{"formula": "cubic indium(III) oxide", "case": "H in an interstitial position (H_{i}), +1 charge state, 1 × 10²⁰ defects per cm³, at 300 K within the relaxation time approximation, excluding scattering by free carriers", "xc": "PBEsol (partly with r2SCAN force constants) + T-matrix and Boltzmann transport", "remark": "the same calculation in r2SCAN missed its lab check on dopants that give free carriers; the defect's scattering is probably a little low", "frequency at which the cumulative κ_L reaches 50% of its total [THz]": 1.5, "Λ_ph at 50% cumulative κ_ph [nm]": 130}
{"formula": "V_O with NH added, near the amorphous HfO2/amorphous In2O3 interface", "case": "2.4 Å into the a-In2O3 from interface 1", "xc": "TASK", "remark": "one site in one model; a metastable level in HSE06; the glass itself may hold the carrier; the passivant doesn't stay bonded at the defect; includes a wider rearrangement of the stack; its depth differs with its charge; the same calculation in HSE06 missed its lab check", "ε(+2/+1) − E_VBM, a-In2O3 [eV]": 1.47}